## F-43m InAs containing 2.8×10²⁰ cm⁻³ of Y_In defects (1.56% of In sites), periodic doping, neutral charge state, lattice vectors held at pristine r2SCAN+rVV10 values, SOC off
r2SCAN results
remark: not checked against measurements
mean energy of the Y d level in the conduction band (above the valence band edge): 2.18 eV
bottom of the Y d level in the conduction band (above the valence band edge): 2.02 eV
top of the Y d level in the conduction band (above the valence band edge): 2.29 eV
filling of the Y d level in the conduction band: 0.0 %
share on Y of the Y d level in the conduction band: 37 %